DFT results

| Crystal | Symmetry | Case | Theory | Remark | Result |
|---|---|---|---|---|---|
| monoclinic ZrO2 | No. 14 | C interstitial, charge +1, spin 1/2, about C1 symmetry, nucleus: Zr with 7 O at 2.07 to 2.37 Å and 1 C at 2.34 Å, 2.34 Å from the atom with the most spin | r2SCAN on HSE06 geometries | this charge is never the stable one; the isotropic part lacks core polarization; in a test radical the isotropic part was over 25% off the all-electron value | ⁹¹Zr anisotropic hyperfine coupling constant b (A∥ = a + 2b) -0.66 MHz |
| A-type La2O3 | - | Zn incorporated on the La sublattice, in its lowest form at each charge | DFT-HSE06 | not checked against measurements | E_f(strained) − E_f(unstrained) for q = -1 at EF = E_VBM, hydrostatic ΔV/V0 = -1.5% -24 meV; E_f(strained) − E_f(unstrained) for q = -1 at EF = E_VBM, hydrostatic ΔV/V0 = +1.5% 2 meV; E_form(ε_biax = -2%) − E_form(ε_biax = 0), (001) plane, q = -1, EF = EV -318 meV; E_form(ε_biax = +2%) − E_form(ε_biax = 0), (001) plane, q = -1, EF = EV 80 meV; strain-induced shift in formation energy for charge state q = -1 with EF at the valence band maximum, uniaxial stress along [100], ε = -1% -55 meV; strain-induced shift in formation energy for charge state q = -1 with EF at the valence band maximum, uniaxial stress along [100], ε = +1% -5 meV |
| quartz (SiO2) | No. 154 | Be incorporated on the Si sublattice, charge -2, atom: Si with 4 O at 1.56 to 1.65 Å, 3.0 Å from the defect | PBEsol ΔSCF on r2SCAN geometries | such values missed their lab check; the frozen core may make Si's shifts 10 to 20% too large | binding-energy shift of the Si 2p photoemission peak from its position in the defect-free material -2.56 eV |
| wurtzite ZnO | - | vacancy on O's site, charge +2 | DFT-HSE06 | a lower structure may have been missed; this charge state may not be the stable one | vacancy–Zn distance (3 nearest Zn atoms) 2.41 Å; distance of the 4th nearest zinc atom from the vacant lattice site 2.51 Å |
| isolated system of one neutral scandium atom and one neutral krypton atom | - | lowest electronic state found, head-on collision, by centre-of-mass energy | scalar-relativistic r2SCAN | not checked against measurements | classical turning point at 1000 eV 0.549 Å; classical turning point at 3000 eV 0.3802 Å |
| diamond-cubic Ge | No. 227 | Au interstitial | DFT-HSE06 | - | nearest-neighbour distance dNN of Au (neighbour: Ge), charge +1 2.52 Å |
| Ta(NH3)Cl2* → Ta(NH3)Cl* + Cl* on the N-terminated ε-TaN(10-11) surface | - | - | optB88-vdW//rev-vdW-DF2 | the same calculation in rev-vdW-DF2 missed its lab check | Ea from the adsorbed reactant 0.19 eV |
| sapphire (Al2O3) | - | P incorporated on the O sublattice, charge 0, spin 1/2, about C2 symmetry, nucleus: O with 4 Al at 1.81 to 2.12 Å, 2.79 Å from the atom with the most spin, mean of 2 alike | DFT-HSE06 | - | ¹⁷O A_iso -6.23 MHz; anisotropic ¹⁷O hyperfine coupling constant b (A∥ = a + 2b) -1.91 MHz; CQ(¹⁷O) 2.25 MHz; η_EFG 0.74; net spin within the atom's Voronoi cell 0.010 electrons; PAW-sphere s spin population of the atom 0.001 electrons |
| the gas-phase dissociative ionization e⁻ + Hmmp → CH3OCH2C(CH3)2 + OH⁺ + 2 e⁻ | - | parent molecule: 1-methoxy-2-methyl-2-propanol | CCSD(T)//ωB97X-D3(BJ) | - | 0 K thermochemical threshold energy 17.10 eV |
| tin-doped tetragonal ZrO2 (P42/nmc) with 3.12% of cation sites taken by Sn and 3.12% of O sites empty without charge compensation | - | stress-free, one quasi-random Zr31SnO62 cell | DFT-r2SCAN | the same calculation in r2SCAN+rVV10 missed its lab check | E − E_Pca2_1 7.0 meV per formula unit |
| the gas-phase dissociation Ge(NHMe)(NEtMe)⁻ → Ge(NHMe)⁻ + NEtMe | - | - | ωB97M-V//ωB97X-D3(BJ) | not checked against measurements; a ground state's spin is unsure; the ion is at best metastable | reaction energy for dissociation at 0 K 2.62 eV |
| perovskite SrTiO3 with 1 Ti replaced by Hf in a supercell of 4 formula units | - | (110) film clamped to the lattice of SrRuO3, space group P1, pseudocubic axes a ≤ b | PBEsol on r2SCAN+rVV10 geometries | this method missed its lab check; for one orientation of the dopants | a-axis high-frequency permittivity ε∞ 5.61; b-axis optical permittivity 5.64; high-frequency dielectric constant along c 5.64 |
| amorphous In-Ga-Zn-O (In:Ga:Zn = 1:2:1) | - | O atom (neighbours Ga at 1.87 Å (which has 4 O), In at 2.11 Å (5 O), In at 2.22 Å (6 O), In at 2.58 Å (4 O); 2.07 Å from the defect) at an O vacancy (charge 0; the missing O was bonded to 3 In and 1 Ga; nearest metals In at 1.3 Å, Ga at 2.0 Å, In at 2.4 Å, In at 2.5 Å and Zn at 3.1 Å) | LAK with a full core hole on r2SCAN geometries | such values missed their lab check; a learned potential made the glass | chemical shift of the O K absorption edge onset vs. the same atom with the defect absent -0.08 eV; shift of the intensity-weighted mean energy of the O K-edge absorption vs. the same atom with the defect absent 0.13 eV |
| amorphous In-Zn-O with In:Zn = 1:3 | - | Zn atom (neighbours O at 1.91, 1.94, 1.96 and 1.98 Å; nearest metal Zn at 2.91 Å; 2.41 Å from the defect) at interstitial H (charge +1; as a hydroxyl; nearest metals Zn at 2.4 Å, Zn at 2.4 Å, Zn at 2.5 Å, Zn at 2.9 Å and Zn at 2.9 Å) | LAK ΔSCF on r2SCAN geometries | not checked against measurements; a learned potential made the glass; without the cell's charged background, about 0.2 eV higher per unit of positive charge | Zn 2p core-level binding energy shift relative to the Zn average in the defect-free film 0.08 eV |
| amorphous In-Ga-Zn-O (In:Ga:Zn = 1:1:2) | - | Zn atom (neighbours O at 1.98, 1.99 and 2.01 Å; H at 1.67 Å; nearest metal Zn at 2.73 Å; 1.67 Å from the defect) at an O vacancy holding one H (charge +1; as H on metal; the missing O was bonded to 1 In, 1 Ga and 2 Zn; nearest metals Zn at 1.9 Å, Zn at 1.9 Å, In at 2.3 Å, Ga at 2.9 Å and Ga at 3.6 Å) | HSE06 ΔSCF on r2SCAN geometries | not checked against measurements; a learned potential made the glass; without the cell's charged background, about 0.2 eV higher per unit of positive charge | Zn 2p core-level binding energy shift relative to the Zn average in the defect-free film 0.43 eV |
| gaseous BHFCl | - | name: chlorofluoroborane | binary-encounter-Bethe (BEB) theory on Hartree-Fock orbitals with an ωB97M-V threshold | not checked against measurements | electron-impact TICS at 200 eV 4.68 Å²; electron-impact TICS at 500 eV 2.84 Å²; electron-impact TICS at 1000 eV 1.75 Å² |
| amorphous In-Ga-Zn oxide (In:Ga:Zn = 5:1:3) | - | O atom (bonded to 3 In; 3.47 Å from the defect) at interstitial H (charge -1; as a hydroxyl; nearest metals Zn at 2.6 Å, In at 2.8 Å, In at 2.9 Å, In at 3.1 Å and In at 3.1 Å) | DFT-r2SCAN | not checked against measurements; a learned potential made the glass; metals trap two of the electrons, and in HSE06 such forms are almost never as stable as charge +1; includes a lasting rearrangement of the glass; without the cell's charged background, about 0.2 eV higher per unit of positive charge; with the core hole its sign may differ | O 1s XPS binding energy shift (initial-state approximation) referenced to the mean of all O sites in the defect-free film -0.58 eV; initial-state ΔBE(O 1s) vs. the same atom without the defect -0.06 eV |
| the reaction Sc(Me-amd)Cp2(g) + 3 Al(C2H5)3(g) → Al3Sc(s) + 12/5 CpH(g) + 9 C2H4(g) + 2 HCN(g) + 29/5 H2(g) | - | Me-amd: N,N'-dimethylacetamidinate | r2SCAN+rVV10//rev-vdW-DF2 | this method missed its lab check, putting depositions too far uphill | electronic contribution to the reaction energy 16.04 eV; ΔG_rxn (200 °C, each gas at 1 bar) 4.63 eV; ΔG_rxn (300 °C, each gas at 1 bar) 2.63 eV; ΔG_rxn (400 °C, each gas at 1 bar) 0.65 eV |
| gas-phase dissociative electron attachment e⁻ + Si(SiMe3)F2 → SiF2⁻ + SiMe3 | - | - | PBE0-D3(BJ)//ωB97X-D3(BJ) | not checked against measurements | 0 K thermochemical threshold energy 1.10 eV |
| the reaction O2* → 2 O* on Mo/Si-terminated tetragonal MoSi2(110) | - | - | r2SCAN+rVV10//rev-vdW-DF2 | not checked against measurements | energy change of the surface reaction, each species adsorbed on its own -4.33 eV |
| amorphous In-Ga-Zn-O (In:Ga:Zn = 3:1:1) | - | In atom (bonded to 6 O; 3.38 Å from the defect) at interstitial H (charge -1; as a hydroxyl; nearest metals In at 2.4 Å, In at 2.5 Å, In at 2.9 Å, Ga at 2.9 Å and Ga at 3.3 Å) | LAK on r2SCAN geometries | such values missed their lab check, which had only other elements; a learned potential made the glass; metals trap two of the electrons, and in HSE06 such forms are almost never as stable as charge +1 | indium-115 quadrupolar coupling C_Q 182 MHz |
| vacancy-compensated Sc-doped ZrO2 in the antipolar Pbca structure, 6.25% Sc on cation sites, 1.56% V_O on O sites | - | clamped to the polar phase's (001) plane at -1% biaxial strain, in its own lowest orientation, one quasi-random Zr30Sc2O63 cell | r2SCAN+rVV10 | - | mean atomic charge of Sc from Bader analysis 2.11 e; mean atomic charge of Zr from Bader analysis 2.69 e; mean atomic charge of O from Bader analysis -1.35 e |
| CoSi2(111) (bare, Si-Co-Si termination) | - | surface Co atom (bonded to 7 Si, and to Si of the adsorbate; 0.5 Å below the adsorbate-free surface's top heavy atom) beside reacted SiH2(NEt2)2 (split into C8H21N2Si (on Co and Si) and H (on Co)), coverage 0.91 per nm² | PBEsol ΔSCF on r2SCAN+rVV10 geometries | its lab check passed, but had no case like this; other products may be lower | Co 2p3/2 binding energy shift relative to the substrate peak 0.29 eV |
| gaseous RuBr3 | - | name: ruthenium tribromide | ωB97X-D3(BJ) | - | shortest centre–ligand Ru–Br bond distance 2.290 Å; maximum Ru–Br distance (central atom to ligand) 2.331 Å; minimum Br-Ru-Br angle 105 degrees; largest bromine–ruthenium–bromine bond angle 150 degrees |
| Si-I | - | Zn interstitial, charge +1, spin 1/2, about Td symmetry, nucleus: Zn with 10 Si at 2.47 to 2.77 Å, part of the defect and with the most spin | r2SCAN on HSE06 geometries | probably depends on the cell's size | ⁶⁷Zn electric quadrupole coupling e²qQ/h 0.00 MHz; net spin within the atom's Voronoi cell 0.182 electrons |
| clean Ru(0001) | - | O atom (bonded to C, and to Ru of the surface) of intact adsorbed tBuCOOH, coverage 0.99 per nm² | r2SCAN ΔSCF on r2SCAN+rVV10 geometries | not checked against measurements | core-level O 1s binding-energy shift (relative to O bonded to C in gaseous tBuCOOH, after adding the adsorbate-free surface's work function) -0.59 eV; initial-state part of the O 1s shift (relative to O bonded to C in gaseous tBuCOOH, after adding the adsorbate-free surface's work function) 2.25 eV; final-state (screening) part of the O 1s shift (relative to O bonded to C in gaseous tBuCOOH, after adding the adsorbate-free surface's work function) -2.84 eV |
| GaAs (F-43m) with Bi replacing 3.12% of the As atoms (6.9×10²⁰ cm⁻³) | - | periodic array of neutral dopants, at the undoped r2SCAN lattice, no spin-orbit coupling | DFT-r2SCAN | the same calculation in HSE06 missed its lab check | computed Δ(EC − EV) on doping for the host-like band edges -0.067 eV |
| Si2N2O | No. 36 | N-on-O antisite defect, charge +1, spin 1, about Cs symmetry, nucleus: N with 3 Si at 1.69 to 1.74 Å, 2.73 Å from the atom with the most spin, mean of 2 alike | r2SCAN on HSE06 geometries | HSE06, which gave the structure, may spread the hole too far | quadrupolar coupling constant CQ for nitrogen-14 -1.48 MHz; net spin within the atom's Voronoi cell 0.100 electrons |
| gas-phase reaction IrCp(CO)(PEt3) → IrCp(CO) + PEt3 | - | - | ωB97M(2)//PBE0-D3(BJ) | not checked against measurements; a ground state's spin is unsure | bond-breaking enthalpy at 298 K 335.4 kJ mol⁻¹ |
| ZrHfO4 | No. 2 | Ta incorporated on the Zr sublattice, an ordered alloy | DD-RSH-CAM | this method missed its lab check on levels | emission FWHM at 300 K for hole capture in charge state 0 0.69 eV |
| wurtzite AlN with 12.5% Ga and 12.5% Lu on the cation sublattice | - | stress-free, one quasi-random Al36Ga6Lu6N48 cell, single domain | DFT-HSE06 | the same calculation in r2SCAN+rVV10 missed its lab check | d33 7.8 pm/V; d31 -3.2 pm/V; d15 -3.2 pm/V; d33,f piezo coefficient of a clamped thin film (c-axis direction) 5.28 pm/V |
| gas-phase reaction MoOF4 + Si(OH)2(OSiH3)2 → Mo(OSi(OH)(OSiH3)2)(OH)F4 | - | second reactant: a molecular model of a geminal silanol; surface modeled: silica | ωB97M-V//ωB97X-D3(BJ) | not checked against measurements | heat of reaction ΔH at 298 K 16.4 kJ mol⁻¹; Gibbs free energy of reaction at 100 °C and 1 bar 87.8 kJ mol⁻¹; Gibbs free energy of reaction at 200 °C and 1 bar 107.7 kJ mol⁻¹; Gibbs free energy of reaction at 300 °C and 1 bar 127.4 kJ mol⁻¹; Gibbs free energy of reaction at 400 °C and 1 bar 147.0 kJ mol⁻¹ |